Calculated properties

Rb3KIn4As4H4 (space group R3m) by PET-OMAD-S (machine-learned potential) => elastic modulus C44 14.35 GPa, VRH Poisson's ratio 0.255, polycrystalline longitudinal sound velocity 3.316 km/s, transverse elastic wave velocity in the polycrystal 1.902 km/s, elastic Debye temperature θD 213.6 K
TiNbAlC (space group P-6m2) by r2SCAN => volume 14.2 Å³ per atom
tetragonal Hf2ZrPbO8 (space group P-42m) by r2SCAN => crystal density 9.552 g/cc, ⟨dNN⟩ 2.102 angstrom, lattice parameter a 5.149 angstrom, unit-cell edge length c 5.137 angstrom, mean distance between the lead site and the 4 closest atoms 2.069 angstrom
rhombohedral PbHg2ZnTe4 (space group R3m) by MACE-MPA-0 (machine-learned potential) => volume 37.7 Å³ per atom
tetragonal ordered Ba0.5Sr0.5Cl2 (space group P4/mmm) by PBEsol => elastic modulus C33 65.02 GPa, elastic modulus C44 9.91 GPa, VRH Poisson's ratio 0.331, polycrystalline longitudinal sound velocity 3.975 km/s, transverse elastic wave velocity in the polycrystal 1.996 km/s, elastic Debye temperature θD 215.4 K
triclinic C14H14N4O4 (space group P-1), +1.5% biaxial strain parallel to (100) by DD-PBE0 => calculated E_gap 4.90 eV
TaVSi6C8 (space group Pm), -3% uniaxial strain along [100] by LAK => near-Fermi-level density of states (DOS, window half-width ≈ 0.4 eV) 0.175 states/eV per atom, spin polarization around the Fermi energy 12.16 %, largest atomic spin magnetic moment 0.865 Bohr magnetons
Sr3Ga3Ge2TaO14 (space group P321), +1% biaxial strain in the (0001) plane by r²SCAN+D3(BJ) => calculated E_gap 4.28 eV